DFT results

TmCsSiS4 in P212121 was studied in r²SCAN+rVV10 shifted to the HSE06 gap, where its refractive index at long wavelengths equals 2.14, its electronic permittivity equals 4.58, its refractive index at 589 nm equals 2.21, its birefringence at long wavelengths equals 0.065, its birefringence at 589 nm equals 0.078 and its Abbe number equals 22.
Within r²SCAN+U shifted to the HSE06 gap, copper(I) dichromate in Fdd2 is found to have a refractive index at long wavelengths of 2.74, an electronic permittivity of 7.48, a refractive index at 589 nm of 3.56, a birefringence at long wavelengths of 0.102, a birefringence at 589 nm of 0.156 and an onset of direct absorption at 1 per μm of 2.24 eV.
Within r²SCAN+rVV10 shifted to the HSE06 gap, Cs2CuICl6 in I4/mmm is found to have a refractive index at long wavelengths of 3.37, an electronic permittivity of 11.4, a birefringence at long wavelengths of 1.626, a birefringence at 589 nm of 2.268, an onset of direct absorption at 1 per μm of 0.80 eV and a calculated onset above band gap of 0.07 eV.
Within r²SCAN+rVV10 shifted to the HSE06 gap, chalcopyrite AlInAs2 in I-42d is found to have a refractive index at long wavelengths of 3.07, an electronic permittivity of 9.41, a refractive index at 589 nm of 3.52, a birefringence at long wavelengths of 0.040, a birefringence at 589 nm of 0.065 and an onset of direct absorption at 1 per μm of 1.71 eV.